{"compound": "AcRhSb", "space_group": "Pnma", "system": "(101) surface", "method": "DFT-r2SCAN", "work function [eV]": 2.49}
{"compound": "vacancy on a fourfold site next to Nb and Al in HfO2 at a relative chemical potential Δμ(O) of −1.8 eV", "method": "VASP (PBEsol, Makov-Payne)", "thermal trap depth of the first electron [eV]": 1.58, "E_opt of the first trapped electron [eV]": 2.53, "defect correlation energy U [eV]": 0.391}
{"compound": "20 µm of 2H-Al3GaN4, doped to 4e15 cm⁻³", "method": "VASP (mBJ)", "breakdown voltage [V]": 11000, "peak electric field at breakdown [MV/cm]": 6.37, "log10 of the tunneling current density at breakdown [A/cm²]": -8.51, "field at which an electron creates 10⁴ electron–hole pairs per centimetre travelled [MV/cm]": 6.60, "electron drift velocity at the breakdown field [10⁷ cm/s]": 0.695}
{"compound": "1.7% compressively strained H/Si2/H thin film with an electron concentration of 1.5 × 10¹³ cm⁻²", "method": "Quantum ESPRESSO (PBE, charged gate)", "energy-gap Stark shift [meV]": -6, "gate bias voltage [V]": 2.36, "capacitance-equivalent oxide thickness [nm]": 1.64}
{"compound": "TiP4", "space_group": "C2/c", "method": "DFT-r2SCAN", "average volume per atom [Å^3/atom]": 17.3}
{"compound": "YbPdBi", "space_group": "F-43m", "system": "(100) surface", "method": "r²SCAN+rVV10", "work function [eV]": 4.15}
{"compound": "Al on Al(100) at −2% strain, at 385 K and 100 ML/s", "method": "PBE hop and exchange barriers with kinetic Monte Carlo", "fraction of atoms exchanged into the seed layer [%]": 0.0}
{"compound": "hydrogen in copper with 500 ppm of titanium at 155°C", "method": "DFT-PBE", "activation energy for migration [eV]": 0.355, "Eb of the trap [eV]": 0.177}